Calculated properties

Task: estimate the EAM (force field) result for a Pt$_3$W(0001) slab [P6$_3$/mmc] (9.2 Å film).
Answer: surface energy 1.98 J/m²

Q: What does r²SCAN give for Sb$_{\mathrm{P}}$ in AgCsPSe$_3$ [P2$_1$/c] (1 in 4)?
A: The unit-cell parameter a is 6.894 Å, the cell parameter along the b axis is 12.82 Å, the cell length c is 10.47 Å, the average distance from the dopant site to its 4 nearest neighbors is 2.507 Å and the per-atom volume change ΔV/V$_0$ is 3.103 %.